Simulation summary

crystal; system; functional; remark; Al-C bond length in the transition state (breaking bond) [Å]; modulus of the imaginary harmonic frequency of the transition structure on a rigid slab [cm-1]; Q_ads^TS (Bader, net) [e]; ΔE_ZPE‡ for the forward reaction [eV]
reaction Al(CH3CH(CH2)CH3)3* → Al(CH3CH(CH2)CH3)2* + CH3CH(CH2)CH3* on Al/Ni-terminated NiAl(110) precovered with 1.2 iPr-amd per nm²; 1.64 nm² cell, iPr-amd: N,N'-diisopropylacetamidinate; rev-vdW-DF2; getting through the layer probably has a higher barrier; 2.73; 80; -0.19; 0.03